DFT results

According to r²SCAN+U and HSE06, orthorhombic Sr$_2$FeScO$_5$ (Cmc2$_1$) has a static dielectric constant ε$_0$ of 17.2.
According to r²SCAN+U and HSE06, Ba4MnTaO8 (Cmmm) has a static dielectric constant ε$_0$ of 20.0.
According to r²SCAN, Cu2WO4 (P-1) has a static dielectric constant ε$_0$ of 11.7.
At the r²SCAN+U+rVV10 and HSE06 level, monoclinic RbCrCl$_3$ (C2/c) shows a static dielectric constant ε$_0$ of 6.7.